First-principles data

formula, space group, case, functional, result
InBiS2, No. 156, -, GW (G₀W₀@PBE), computed smallest valence-to-conduction band gap at the same k-point 2.388 eV
Ti4CN3, No. 166, (0001) plane strained biaxially by +0.75%, GFN1-xTB (tight binding), "energy relative to the unstrained structure 1.523 meV/atom; average in-plane normal stress (+ tensile, − compressive) 3.091 GPa"
Pb2InPO6, Pmm2, -, rev-vdW-DF2, enthalpy of formation -1.66 eV/atom
Hf3Si3N8, No. 174, -, DFT-PBE, mh* (harmonic average over directions) 2.957 mₑ; Voigt–Reuss–Hill shear modulus 43.98 GPa; polycrystalline Young's modulus (Hill) 120.8 GPa; c11 222.7 GPa; c12 151.3 GPa